Computed values

Formula, Method, Remark, "Desorption rate constant at 200 °C, log10(k/s⁻¹)", "Desorption rate constant at 300 °C, log10(k/s⁻¹)", "Desorption rate constant at 400 °C, log10(k/s⁻¹)"
c-CH2CH2CH2CH2CH2/Rh(100), detailed balance with unit sticking on optB88-vdW//rev-vdW-DF2, the same calculation in rev-vdW-DF2 missed its lab check on binding energies, 8.1, 9.5, 10.4
SiCl3N(CH3)2 on Si-terminated HfSi(210) (b < c < a setting), detailed balance with unit sticking on rev-vdW-DF2, this method missed its lab check on binding energies, 9.4, 10.9, 12.0
CH3CCH on the Al/Cu-terminated (101) facet of the θ phase of CuAl2, detailed balance with unit sticking on rev-vdW-DF2, this method missed its lab check on binding energies, -2.5, 0.9, 3.3
Al(N(CH3)2)2(C5H5) adsorbed on Al-terminated NiAl(100), detailed balance with unit sticking on rev-vdW-DF2, "this method missed its lab check on binding energies; an adsorbate's ring lies on the surface, and has nearly left its metal", -22.8, -14.8, -9.2
CH3Cl adsorbed on Al/Cu-terminated η2-CuAl (001) (b < c < a axis convention), detailed balance with unit sticking on rev-vdW-DF2, this method missed its lab check on binding energies, 10.7, 11.3, 11.7
Co/Si-terminated CoSi2(110) with adsorbed CH3CH2CH3, detailed balance with unit sticking on optB88-vdW//rev-vdW-DF2, the same calculation in rev-vdW-DF2 missed its lab check on binding energies, 10.8, 11.5, 12.0
AlF3(ads) on Ni2Al3(10-11) with Al termination, detailed balance with unit sticking on rev-vdW-DF2, this method missed its lab check on binding energies, -10.1, -5.5, -2.2
SiH3I adsorbed on Sc/Si-terminated ScSi(010) (axes c < a < b), detailed balance with unit sticking on optB88-vdW//rev-vdW-DF2, "the same calculation in rev-vdW-DF2 missed its lab check on binding energies; a pose with a barely broken bond is lower; some starts fell apart, so it may be short-lived", -4.1, -0.6, 1.9
Al/Ru-terminated RuAl(110) with adsorbed RuO3, detailed balance with unit sticking on rev-vdW-DF2, "this method missed its lab check on binding energies; some starts fell apart, so it may be short-lived", -38.4, -28.6, -21.8
adsorbed AlHCl2 on the Al-terminated ZrAl3(110) slab in the D0₂₃ structure, detailed balance with unit sticking on RPBE//rev-vdW-DF2, the same calculation in rev-vdW-DF2 missed its lab check on binding energies, 1.8, 4.4, 6.2
IrF3/Ir(100), detailed balance with unit sticking on rev-vdW-DF2, this method missed its lab check on binding energies, -29.2, -21.0, -15.2